At the MACE-MPA-0 (machine-learned potential) level, CdAl4As4Se [R3m] shows an elastic constant C44 of 24.12 GPa, a Poisson's ratio (Hill average) of 0.325, a longitudinal speed of sound in a polycrystal of 5.196 km/s, a transverse speed of sound in a polycrystal of 2.644 km/s and an elastic Debye temperature of 304.1 K.

According to EAM (force field), a (101)-oriented PdNiCu₄ surface [P4/mmm, tetragonal] (film thickness 10.2 Å) has a surface energy of 1.7 J/m2.

According to HSEsol, MnPt₃ [P6₃/mmc, hexagonal] has a density of states within about 0.2 eV of the Fermi level of 0.475 states/eV per atom, a spin polarisation near the Fermi level of -2.84 % and a largest spin moment on one atom of 4.275 μB. As measured, MnPt3 (Cu3Au type, Pm-3m) has an ordered moment of 3.64 μB (for Mn).

At the mTASK level, a neutral missing Mg atom (3-fold site) in CaMg₂Al₂N₄ [Cm, monoclinic] (supercell size: 27 atoms) shows a net spin moment of the cell of 2 μB and a largest spin moment on one atom of 0.489 μB.

According to DFT (r2SCAN), Y₆Bi₃TeSe₂ [C2/m, monoclinic] has a formation energy of -1.5 eV/atom.

According to DFT (r2SCAN), Al substituting for Co in IrCoGa2 [P4/mmm] (1 in 8) (remark: doubtful) has a density of states within about 0.4 eV of the Fermi level of 0.280 states/eV per atom, a spin polarisation near the Fermi level of 20.53 %, a net spin moment of the cell of 4.108 μB and a largest spin moment on one atom of 1.034 μB.

At the EAM (force field) level, FePt₃Ni₃ [R3m, rhombohedral] (remark: without LO-TO splitting) shows a highest zone-center phonon frequency of 286 cm-1.

At the HSEsol level, SmCuSi [P6₃/mmc, hexagonal] shows a net magnetic moment of 1.7 μB/atom.

According to PET-OMat-S (machine-learned potential), a Fe substitutional on Rh (site 1 of 2) in MoRh₂ [Pnma, orthorhombic] (sublattice concentration 1/16) has a substitution energy of 0.7 eV.

At the DFT (r2SCAN) level, rock salt zinc selenide shows a reflectance at 589 nm of 32.47 %, a refractive index at 589 nm of 3.646, an extinction coefficient at 589 nm of 0.116, a refractive index at 193 nm of 1.388 and an extinction coefficient at 193 nm of 2.439. As measured, ZnSe (phase not stated) has a refractive index of 2.39 (single crystal, at 10600 nm, cubic).

According to v2-sregTM, a (101)-oriented HfTa₄Nb₅ surface [P4/mmm, tetragonal] (film thickness 12.9 Å) has a work function of 3.8 eV.

At the DFT (PBEsol) level, a (001)-oriented Cd₂CuP₂O₈ surface [P-1, triclinic] (film thickness 19.5 Å) shows an electron affinity of 5.5 eV.

At the SOGGA level, LaRhGa [P6₃/mmc, hexagonal] (remark: doubtful: it includes the strain energy of another functional's geometry) shows a formation energy of -0.7 eV/atom.

According to DFT (r2SCAN), neutral antisite Rb on the Cs sublattice in CsRbK₂Cl₄ [P2/m, monoclinic] (32-atom host supercell, chemical potentials taken from the elemental phases) has a formation energy of 0.0 eV.

According to DFT (PBEsol), an Al substitutional on Si (next to 3 Mo, 5 Si and 2 W) in W₃MoGe₂Si₆ [C2/m, monoclinic] (sublattice concentration 1/18) has a density of states within about 0.4 eV of the Fermi level of 0.192 states/eV per atom.

According to DFT (PBEsol), Nb₃VO₈ [C2/m, monoclinic] has a density of states within about 0.4 eV of the Fermi level of 0.395 states/eV per atom, a spin polarisation near the Fermi level of 9.53 % and a largest spin moment on one atom of 1.749 μB.